1. CoAl in Pm-3m, cubic, oxygen at an interstitial site (O_i), most favorable position, O surrounded by 2 Co and 4 Al atoms, with respect to O in gaseous O2: RPBE on rescaled r²SCAN geometries (remark: not checked against measurements; run without spin, though r2SCAN would give the crystal moments) heat of solution without zero-point correction 0.38 eV, solution energy with zero-point vibrational energy (ZPVE) evaluated at the r2SCAN level 0.41 eV
2. interstitial Sb in organosilicate glass (SiCOH) with CH2 making up a quarter of the inter-silicon bridges, charge +1, Fermi level at the gap centre, ⟨lowest-energy site⟩ averaged over the simulation cells: DD-PBE0 on r²SCAN geometries (remark: not checked against measurements; the glass is a bond-switching model) solution energy relative to a free Sb atom 0.35 eV
3. interstitial Co in amorphous Si3N4, charge +1, Fermi level at the gap centre, ⟨lowest-energy site⟩ averaged over the simulation cells: r2SCAN (remark: not checked against measurements; a learned potential made the glass; the guest binds to a flaw of the glass in some cells) solution energy with bulk cobalt as the reference state 1.49 eV, solution energy relative to a free Co atom -3.14 eV
4. amorphous SiO2 (densified), one Cl2 molecule, energetically preferred site in one glass model, centered 2.75 Å from the nearest atom of the unperturbed network, closest approach Cl–O at 2.80 Å: r²SCAN+rVV10 (remark: not checked against measurements; the glass is a bond-switching model; for the intact gas, which may also react with the glass) incorporation energy E_inc (free-gas reference, negative means bound) -0.11 eV, solution-energy zero-point correction ΔE_ZPE 0.04 eV
5. non-crystalline InGaZnO4, one H2 molecule, energetically preferred site in one glass model, centered 2.06 Å from the nearest atom of the unperturbed network, closest approach H–O at 2.04 Å: r²SCAN on r²SCAN+rVV10 geometries (remark: not checked against measurements; a learned potential made the glass; for the intact gas, which may also react with the glass) incorporation energy E_inc (free-gas reference, negative means bound) 0.32 eV
6. Ti5Si3 in P63/mcm, hexagonal, aluminum at an interstitial site (Al_i): r2SCAN (remark: not checked against measurements; it pushes an atom of Si off its site) impurity formation energy of Al with μ_Al = E_bulk(Al) 0.96 eV
7. FSG (SiOF) with 7 at.% F (modeled as Si36F8O68), one H2 molecule, energetically preferred site in one glass model, centered 3.13 Å from the nearest atom of the unperturbed network, closest approach H–O at 2.97 Å: r²SCAN on r²SCAN+rVV10 geometries (remark: not checked against measurements; the glass is a bond-switching model) incorporation energy E_inc (free-gas reference, negative means bound) -0.04 eV
8. Al3Sc in Pm-3m, interstitial B, most stable site, B next to 4 Al and 2 Sc, B taken from α-rhombohedral B: r²SCAN+rVV10 on rescaled r²SCAN geometries (remark: not checked against measurements) heat of solution without zero-point correction 1.58 eV
9. added Sn atom in a-SiN:H (H content 20 at.%), q = 0, average of the lowest-energy sites of the cells: DD-PBE0 on r²SCAN geometries (remark: not checked against measurements; the glass is a bond-switching model; the guest binds to a flaw of the glass in some cells) solution energy relative to a free Sn atom -1.27 eV
10. Ru in P63/mmc, interstitial O, most stable site, O next to 4 Ru, O taken from O2 gas: RPBE on rescaled r²SCAN geometries (remark: the same calculation in r2SCAN missed its lab check on heats of solution) heat of solution without zero-point correction 1.56 eV, solution energy with zero-point vibrational energy (ZPVE) evaluated at the r2SCAN level 1.64 eV
11. interstitial Pt in amorphous Pd78Cu6Si16, relaxed from the largest voids, site-averaged: PBEsol on r²SCAN geometries (remark: not checked against measurements; a learned potential made the glass) solution energy with bulk platinum as the reference state 0.34 eV
12. an extra Ru atom in amorphous GeSe2, charge +2, Fermi level at mid-gap, mean over cells' lowest sites: HSE06 on r²SCAN geometries (remark: not checked against measurements; a learned potential made the glass; the guest binds to a flaw of the glass in some cells) solution energy relative to a free Ru atom -4.80 eV
13. HfN in Fm-3m, cubic, molybdenum at an interstitial site (Mo_i): optB86b-vdW on r²SCAN geometries (remark: not checked against measurements) impurity formation energy of Mo with μ_Mo = E_bulk(Mo) 10.45 eV
14. hydrogenated amorphous silicon carbonitride (SiCN:H) with 39% H (modelled as Si36N22C28H54), one He atom, at one cell's lowest site, centred 3.08 Å from the nearest atom of the undisturbed glass, closest contact He to H 3.09 Å: r²SCAN on r²SCAN+rVV10 geometries (remark: not checked against measurements; the glass is a bond-switching model) incorporation energy E_inc (free-gas reference, negative means bound) 0.00 eV
15. organosilicate glass (SiCOH) with CH2 as a quarter of its bridges (modelled as Si32C16O48H32), one CO2 molecule, at one cell's lowest site, centred 2.9 Å from the nearest atom of the undisturbed glass, closest contact O to H 2.66 Å: r²SCAN on r²SCAN+rVV10 geometries (remark: not checked against measurements; the glass is a bond-switching model) incorporation energy E_inc (free-gas reference, negative means bound) -0.17 eV
16. TiTaN2 in I41/amd, tetragonal, tungsten at an interstitial site (W_i), ordered alloy: optB86b-vdW on r²SCAN geometries (remark: not checked against measurements) impurity formation energy of W with μ_W = E_bulk(W) 9.42 eV
17. interstitial Fe in amorphous SiO2, charge -1, Fermi level at the gap centre, ⟨lowest-energy site⟩ averaged over the simulation cells: PBEsol on r²SCAN geometries (remark: not checked against measurements; a learned potential made the glass) solution energy with bulk iron as the reference state 5.66 eV, solution energy relative to a free Fe atom 0.00 eV
18. TaN in P-6m2, hexagonal, tantalum-site ruthenium (RuTa): r2SCAN (remark: not checked against measurements) dissolution energy of Ru with elemental bulk Ru and Ta as reference states 3.95 eV
19. non-crystalline ZrO2, one He atom, energetically preferred site in one glass model, centered 2.38 Å from the nearest atom of the unperturbed network, closest approach He–O at 2.45 Å: rev-vdW-DF2 on r²SCAN+rVV10 geometries (remark: not checked against measurements; a learned potential made the glass) incorporation energy E_inc (free-gas reference, negative means bound) 0.21 eV
20. an extra Ca atom in hydrogenated amorphous silicon nitride (SiN:H) with 20% H, charge +2, Fermi level at mid-gap, mean over cells' lowest sites: HSE06 on r²SCAN geometries (remark: not checked against measurements; the glass is a bond-switching model; the guest binds to a flaw of the glass in some cells) solution energy relative to a free Ca atom -3.42 eV
21. Rh in Fm-3m, I trapped at a vacancy, I next to 12 Rh, including the vacancy's formation, I taken from HI with release of H2: r²SCAN+rVV10 on rescaled r²SCAN geometries (remark: not checked against measurements) heat of solution without zero-point correction 2.32 eV, solution energy with zero-point vibrational energy (ZPVE) evaluated at the r2SCAN level 2.33 eV
22. IrAl in Pm-3m, O trapped at a vacancy of Ir, O next to 4 Al and 1 Ir, including the vacancy's formation, O taken from O2 gas, removed Ir referred to the pure element: r2SCAN (remark: not checked against measurements; the real crystal is probably full of vacancies, unlike this ideal one) heat of solution without zero-point correction -1.05 eV, solution energy E_sol including zero-point energy -1.03 eV
23. an extra Cu atom in amorphous Mo2C, relaxed from the largest voids, mean over sites: PBEsol on r²SCAN geometries (remark: not checked against measurements; a learned potential made the glass) solution energy with bulk copper as the reference state 1.10 eV
24. NiSi in Pnma, interstitial Cu: optB86b-vdW on r²SCAN geometries (remark: not checked against measurements; it pushes an atom of Ni off its site) impurity formation energy of Cu with μ_Cu = E_bulk(Cu) 1.70 eV